DFT results

Crystal  Case  Theory  Remark  Minimum interatomic distance to Sb [Å]
Sb interstitial in a-AlN  q = +3, average of the lowest-energy sites of the cells  r2SCAN meta-GGA  this method missed its lab check; a learned potential made the glass  2.00